First-principles data

1. Sr(OH)2 (strontium hydroxide) (space group Pnma): revTPSS calculated band gap 4.33 eV